DFT results

Within r2SCAN+rVV10, LaAs₂ [Cmce, No. 64] is found to have a N(EF) of 0.36 per eV per atom.
Within r²SCAN, VRh₂Ir [Ama2, No. 40] is found to have a N(EF) of 0.49 per eV per atom.
Within r²SCAN, Y₈Ge₃Se₄S [R3̄m, No. 166] is found to have a N(EF) of 0.22 per eV per atom.
SrZn₃Al [I4mm, No. 107] was studied in r²SCAN, where its N(EF) equals 0.43 per eV per atom.
FeCo₃ [P2₁/m, No. 11] was studied in r²SCAN, where its N(EF) equals 0.76 per eV per atom.
Within r²SCAN, Y₂Cu₃Au [Imm2, No. 44] is found to have a N(EF) of 0.50 per eV per atom.
DyMg [Pm-3m] was studied in r²SCAN, where its N(EF) equals 1.28 per eV per atom.
CoGa [P2₁, No. 4] was studied in r²SCAN, where its N(EF) equals 0.55 per eV per atom.
Within r²SCAN, Sc₁₁Fe₄ [Fm3̄m, No. 225] is found to have a N(EF) of 0.59 per eV per atom.
Sr₂NiPdGa₄ [Amm2, No. 38] was studied in r²SCAN, where its N(EF) equals 0.41 per eV per atom.
Within r²SCAN, Fe₄Ni₅Pt₃ [P1̄, No. 2] is found to have a N(EF) of 0.73 per eV per atom.
YSc₂As₃ [P3̄m1, No. 164] was studied in r²SCAN, where its N(EF) equals 0.099 per eV per atom.